Simulation summary

Ta3W3Mo2 (space group Immm) by r²SCAN => Fermi-level DOS including spin-orbit effects 0.45 per eV per atom
orthorhombic Ca$_{3}$Ag$_{6}$In$_{5}$ (space group Immm, No. 71) by r²SCAN => volume-normalized absorption cross section of a small nanosphere in water (400–700 nm) 23 μm²/μm³, volume-normalized absorption cross section of a small nanosphere in water (700–1350 nm) 4.2 μm²/μm³
monoclinic SrAg(CO$_{3}$)$_{2}$ (space group C2/c, No. 15) by r²SCAN => maximum sphere-projected spin moment 0.29 μ_B
cubic Er$_{2}$Ni$_{21}$B$_{6}$ (space group Fm$\bar{3}$m, No. 225) by r²SCAN => Ni–B nearest-neighbor distance 2.08 angstrom, shortest Ni–Ni distance 2.38 angstrom, Er–Ni nearest-neighbor distance 2.51 angstrom
monoclinic K$_{4}$LiReO$_{6}$ (space group C2/m, No. 12) by r²SCAN => Re–O nearest-neighbor distance 1.86 angstrom, Li–O nearest-neighbor distance 2.15 angstrom, K–O nearest-neighbor distance 2.55 angstrom
tetragonal La$_{5}$Ag$_{2}$In (space group I4/mcm, No. 140) by r²SCAN => ΔE$_{f}$ -0.3 eV per atom
rhombohedral Ca$_{4}$CeNp$_{3}$N$_{8}$ (space group R$\bar{3}$m, No. 166) by r²SCAN => magnetic moment 0.6 μB per atom
monoclinic C$_{3}$H$_{8}$N$_{4}$O$_{2}$ (space group P2$_{1}$/c, No. 14) by r2SCAN+rVV10 => conduction-band effective mass along b 5.8 m0, effective mass m$_{n}$* for electrons 30° away from [101] 6.3 m0, effective mass m$_{n}$* for electrons 16° away from [10$\bar{1}$] 19 m0